Computed values

AuGaO₃(010) slab [Cc], 12.5-Å-thick slab
functional: DFT-PBEsol
electron affinity: 4.97 eV

ordered Cd₀.₅Mg₀.₅Cl₂ [C2/m], 2D form, number of layers: 3
functional: PBE0
electron affinity: 3.04 eV